Calculated properties

1. Mo4Mn5CrNi2 (C2/m): DFT (LDA) formation energy -0.10 eV/atom
2. BiOS (I4/mmm, No. 139): hybrid DFT (HSE06) (remark: doubtful: it includes the strain energy of another functional's geometry) formation energy -0.76 eV/atom
3. Cd2GeP3SbSi (P1, No. 1): DFT (r2SCAN) formation energy -0.13 eV/atom
4. wurtzite HgS (P63mc): RPA@r2SCAN energy relative to the P3221 phase 57.50 meV per atom